Computed values

CoNi$_2$Ir in P4/mmm, no. 123 was studied in PBEsol (remark: doubtful: the cell and its end members may not have kept one structure), where its mixing enthalpy with respect to Pm$\bar{3}$m CoIr$_3$ and Pm$\bar{3}$m CoNi$_3$ equals 17.87 meV per atom.